First-principles data

Crystal  Symmetry  Method  Result
HgC12F23  P-1, triclinic  rev-vdW-DF2  heat of formation -1.12 eV atom⁻¹
TlCaAl3Si5O16  P-1  r²SCAN+rVV10  shear modulus 35 GPa; Young modulus 90 GPa